- AgVAs₂S₆ (P1): r2SCAN+rVV10 shear modulus 18 GPa, tensile modulus 46 GPa